Calculated properties

Q: What does PBE give for a two-dimensional crystal of HfRe2S3Se3?
A: The calculated band gap Eg is 0.49 eV.

Q: What does PBEsol give for substitutional manganese on the tin site (MnSn) (site 2 of 2) in tin germanide SnGe2 in P3m1 (site fraction 1/8)?
A: The electronic density of states near the Fermi level (within about 0.4 eV) is 0.202 states/eV per atom, the spin polarisation near the Fermi level is 28.32 %, the total spin magnetic moment of the cell is 3.498 Bohr magnetons and the largest atomic spin magnetic moment is 3.171 Bohr magnetons.

Task: estimate the HSE03 result for the (001) surface of tetragonal scheelite BiVO4 in I41/a (5.8 Å film).
Answer: calculated smallest valence-to-conduction band gap at the same k-point 3.770 eV

Q: What does PBE0@PBE give for the neutral fluorine vacancy (VF) (site 1 of 3) in CsBrF4 in Immm (24-site supercell) (remark: doubtful)?
A: The calculated max. energy gap near EF is 3.482 eV.

Task: estimate the LDA result for Pd3Pt2NiSi2Ge in Pm.
Answer: calculated band gap Eg 0.00 eV

Task: estimate the PBEsol result for ordered Ba0.5Sr0.5Cl2 in P4/mmm.
Answer: cell parameter a 5.005 Å and lattice parameter c 7.127 Å

Q: What does r2SCAN give for the (11-20) surface of PbSbAsO6 in P312 (5.2 Å film)?
A: The electron affinity (EA) is 3.85 eV.

Q: What does LDA give for the ordered In0.5Ga0.5P (100) surface in Pmn21 (4.0 Å thick) (remark: doubtful: it includes the strain energy of another functional's geometry)?
A: The γ_surf is 0.65 J/m2.

Task: estimate the PBEsol result for substitutional tungsten on the niobium site (WNb) (site 2 of 2) in titanium tantalum niobium carbide TiTaNb2C4 in P4mm (site fraction 1/8).
Answer: electronic density of states near the Fermi level (within about 0.4 eV) 0.334 states/eV per atom

Q: What does PBEsol give for the (100) surface of AgAl4 in C2/m (4.1 Å film)?
A: The γ_surf is 1.05 J/m2.

Q: What does PBEsol give for CoCuSbAs in P3m1?
A: The min. optical phonon freq. at Γ (imag. as negative) is 107.4 cm-1.

Q: What does PBE give for substitutional cadmium on the gallium site (CdGa) in iron gallium oxide Fe3GaO6 in R3 (site fraction 1/4)?
A: The cell parameter a is 5.083 Å, the lattice parameter c is 13.86 Å, the mean dopant-site bond length (CN = 6) is 2.274 Å and the relative variation of the volume per atom is 1.690 %.